DFT results

Y5CTe5 (space group C2/m, No. 12) / r2SCAN+rVV10 / plasma frequency 2.38 eV / rms Fermi velocity 4.87 ×10⁵ m/s / resistivity times mean free path 43.3 ×10⁻¹⁶ Ω m² / lowest plasma frequency 2.04 eV / highest plasma frequency 2.84 eV / resistivity times mean free path along best axis 33.6 ×10⁻¹⁶ Ω m²